{"formula": "CoNiAu₂Sn₈", "sg": "No. 139", "xc": "vdW-DF3-opt1", "average volume per atom [Å3/atom]": 22.4}
{"formula": "Pd₆AlCd", "sg": "No. 123", "xc": "mBEEF", "calculated energy gap [eV]": 0.00}
{"formula": "silver(I) sulfite", "sg": "No. 14", "case": "(001) surface, 14.1-Å-thick slab", "xc": "PBEsol", "specific surface energy [J/m^2]": 0.29}
{"formula": "Mg₂Sc₃Ag", "sg": "No. 123", "xc": "OFR2", "average volume per atom [Å3/atom]": 21.5}
{"formula": "CaLa2Ni4Ga2", "sg": "C2/m", "case": "Co substituting for Ni (4-fold site), 1 in 12", "xc": "MACE-MPA-0 (machine-learned potential)", "substitution energy [eV]": 0.43}
{"formula": "Zn₂Sn₂AsSb₃", "sg": "No. 5", "case": "Te(Sb) (site 1 of 2), substituted fraction x = 1/12", "xc": "SOGGA", "remark": "doubtful: it includes the strain energy of another functional's geometry", "substitution energy [eV]": 0.00}
{"formula": "PtAu5Ag4", "sg": "P4/mmm", "xc": "LDA", "remark": "doubtful: it includes the strain energy of another functional's geometry", "ΔEf [eV atom⁻¹]": -0.01}
{"formula": "La₆Co₂Ni", "sg": "No. 162", "xc": "r²SCAN", "calculated energy gap [eV]": 0.00}